Calculated properties

| Formula | Symmetry | Case | Functional | Remark | Result |
|---|---|---|---|---|---|
| LiAgBi2Se4 | P2/m, monoclinic | neutral silver on the lithium site, 32-atom cell | r²SCAN | - | mean outward shift of the defect site's first shell of neighbours 0.013 Å; largest shift of a host atom 0.034 Å |
| Pd3AuCu(001) slab | C2/c, monoclinic | 4.5 Å film | r²SCAN | - | surface energy 1.40 J/m² |
| Y3Te2Se(110) slab | I4/mmm, tetragonal | 8.9 Å film | GAM | - | work function 2.77 eV |
| CuAgSiSe3 | P1, triclinic | - | PET-OMat-S (machine-learned potential) | - | volume 23.3 Å³ per atom |
| HfZrTiS2Se4 | P-1, triclinic | - | BEEF-vdW | doubtful: it includes the strain energy of another functional's geometry | energy of mixing from Hf2TiS2Se4 and Zr2TiS2Se4 in the C2/m structure 0.103 meV/atom |
| YPd6Ga4 | P-6m2, hexagonal | neutral gallium vacancy (9-fold site), 33-atom cell, from the pure elements | r2SCAN+SOC | doubtful: it includes the strain energy of another functional's geometry | defect formation energy 2.14 eV |
| Hf4ZrCu | P4/mmm, tetragonal | - | MACE-MPA-0 (machine-learned potential) | - | bulk modulus 105 GPa |
| BaSrAl4O8 | Imm2, orthorhombic | neutral interstitial lithium, 28-atom cell | HSE06 | - | computed widest gap near the Fermi level 5.490 eV; computed gap between filled and empty levels 0.000 eV |
| dicopper trioxide | Cmmm, orthorhombic | neutral copper vacancy (site 2 of 3), 30-atom cell, Cu-rich | HSE06 | doubtful: it includes the strain energy of another functional's geometry | defect formation energy 4.18 eV |
| YAgAl | P31m | Pb substituting for Ag (next to 6 Al and 3 Y), 1 in 9 | r2SCAN+rVV10 | - | substitution energy 0.70 eV |
| vanadium ditelluride | R3m, rhombohedral | nanosheet, 3 layers | r2SCAN+D3(BJ) | - | mean distance to the nearest neighbour 2.707 Å; height between the outermost atoms 17.31 Å; mean spacing of the layers 6.921 Å |
| MoZnInF6 | P312, trigonal | neutral interstitial hydrogen, 27-atom cell | TASK | - | net spin moment of the cell 8 μB; largest spin moment on one atom 2.708 μB |
| B4P2AsSb | P-4m2, tetragonal | - | WC | - | computed widest gap near the Fermi level 0.621 eV; computed gap between filled and empty levels 0.621 eV |
| BaZrWN4 | P21/m | (110) surface, 8.0 Å film | mTASK | doubtful: the cells may differ in a second way, such as a distortion that only some of them made, so their differences needn't come from the stated change | ionization potential 3.21 eV |
| Sc5Rh6Ga | Immm, orthorhombic | - | r²SCAN | - | energy of formation -1.06 eV per atom |
| Al7P2As3Sb2 | R3m | neutral P vacancy (site 2 of 2), 56-atom cell, from the pure elements | MACE-MPA-0+D3(BJ) (machine-learned potential) | - | defect formation energy 2.71 eV |